Computed values

At the r²SCAN level, iridium on the cobalt site in CoRuV$_6$ in Pm-3 (1 out of 4) shows a substitution energy of -1.69 eV.

According to r2SCAN+SOC, a neutral Pt vacancy (site 4 of 4) in Sr3YPt8 in Cm (36-atom cell, from the pure elements) (remark: doubtful: it includes the strain energy of another functional's geometry) has a defect formation enthalpy ΔH$_f$ of 2.14 eV.

According to HSE12, the (010) surface of Rb2Se5 in C2/m (21.2 Å film) has a VBM depth below vacuum of 4.82 eV.

According to r²SCAN, lithium on the zinc site (site 1 of 3) in Ga$_3$InZn$_4$Ca$_2$ in C222 (1 out of 12) has a substitution energy of 0.19 eV.

According to HSEsol, InB$_4$N$_4$P in R3m has a DOS within ~0.4 eV of E$_F$ of 0.111 states/eV per atom.

According to PBEsol, a (11-20)-oriented slab of InCdSbSe (with a thickness of about 9 Å, orientation given in the ordered crystal's own axes) has a VBM depth below vacuum of 5.08 eV.

According to HSE06, In$_3$Tl$_3$Au$_6$Ba$_2$ in Pm has a computed energy gap of 0.00 eV.

At the r2SCAN+D3(BJ) level, PtSnS$_2$Se$_2$ in C2/m shows an effective mass of electrons of 0.77 m_0.

At the r²SCAN level, phosphorus on the nitrogen site in ZnCa$_3$N in Pm-3m (1 out of 8) shows a DOS within ~0.4 eV of E$_F$ of 0.583 states/eV per atom.

According to HSE06, a neutral Y vacancy in La5Y3S8 in R-3m (32-atom cell, from the pure elements) (remark: doubtful: it includes the strain energy of another functional's geometry) has a defect formation enthalpy ΔH$_f$ of 1.94 eV.

According to PBEsol, VTi in P4/nmm has a bulk elastic modulus of 143 GPa.

At the HSEsol level, an ultrathin sheet of ReWS$_4$ in Pmmn (layer count 2) shows a computed energy gap of 0.00 eV.

According to HSE06, the (100) face of Y$_3$GeTe$_2$ in Immm (film 4.2 angstroms in thickness) has a DOS within ~0.2 eV of E$_F$ of 0.518 states/eV per atom.

At the PET-MAD-S 1.6 (machine-learned potential) level, Al$_6$Ti$_4$WMo in Cm (remark: doubtful: it relaxed to a cell whose proportions differ from the given one's by over 8%) shows an E$_{form}$ of -0.31 eV/atom.

According to r²SCAN, Br substituting for Se (site 2 of 2) in Pb6SSe2Te3 in P3m1 (1 in 8) has a lattice parameter a of 4.486 Å, a c-axis lattice parameter of 21.90 Å, a doped-site bond distance d$_{avg}$, averaged over the 6 nearest neighbours of 3.261 Å and a change in cell volume per atom of 0.778 %.

According to r²SCAN, chlorine on the selenium site in a sheet of TeSe$_2$ (1 out of 24) has a lattice parameter a of 4.001 Å, a geometric thickness (center to center of the outermost atoms) of 3.416 Å, a doped-site bond distance d$_{avg}$, averaged over the 3 nearest neighbours of 2.952 Å and a change in the in-plane area per atom of 2.343 %.